ordered Li2BiAlSe1.5S2.5 (space group #1) by ωB97X => calculated band gap 6.10 eV
NiRu3Ge4 (space group #6) by MACE-MPA-0 (machine-learned potential) => volume 14.8 Å³/atom
ordered Ga0.375Al0.625As0.375Sb0.625 (space group #160) by r2SCAN => volume 26.8 Å³/atom
ordered Al0.8In0.2P0.4Sb0.6 (space group #44) by r2SCAN+rVV10 => mean electron mass 0.38 m_e
O2ClF (space group Cc) by HSE06+D3 (remark: doubtful) => hole mass (harmonic mean over directions) 4.066 m_e
Sc2Cu6Ge (space group C2/m), +1.5% uniaxial strain along [100] by r2SCAN => volume 14.4 Å³/atom
InMn2 (space group #63) by r2SCAN (remark: not the ground state; doubtful: it relaxed to a cell whose proportions differ from the given one's by over 8%) => volume 17.2 Å³/atom
Al3Rh5 (space group #65), in the unit cell of Pd5Al3 by LDA => density of states within about 0.2 eV of the Fermi level 0.867 states/eV per atom
CoCu3 (space group P4/nmm) by LDA => bulk modulus 201 GPa
Y2SrBaO5 (space group #2), ε_biax = +1.5% in the (001) plane by PBEsol => calculated band gap 3.11 eV
ordered SrAu5Al0.5Ga0.5 (space group #115), uniaxially strained by -3% along [001] by PBEsol (remark: doubtful) => energy relative to the unstrained cell 9.093 meV/atom
MoTa3N2 (space group #156) by AM05 => energy of formation -0.70 eV/atom
AuYBa2O6 (space group #123), ordering with P4/mmm symmetry, 33% of pairs unlike by HISS => calculated band gap 0.00 eV
SiCoGe (space group Pnma), +1% uniaxial strain along [010] by r2SCAN => lattice constant a 7.007 Å, lattice constant b 3.812 Å, lattice constant c 6.314 Å, density 6.288 g/cm³, mean distance to the nearest neighbour 2.312 Å, shortest distance from Co to its first shell of neighbours 2.267 Å
Ta4HfW5 (space group P4/mmm) by r2SCAN => density of states within about 0.2 eV of the Fermi level 0.881 states/eV per atom
zirconium germanate (space group #141) by HSE06 => calculated band gap 6.24 eV